r²SCAN+rVV10 gives an F atom (bonded to 2 Hf of the surface) of reacted F2 (split into 2 × F (on Hf)) on fluorinated monoclinic HfO2(001), with 7.6 bridging F per nm² (coverage 0.95 per nm²) (remark: one of several forms of this termination; the surface is metastable, as it has a lower form; other products may be lower) a shortest adsorbate–surface F–Hf distance of 2.09 Å, a longest F–Hf(surf) bond length of 2.13 Å and a vertical position with respect to the top non-H surface atom prior to adsorption of -0.1 Å.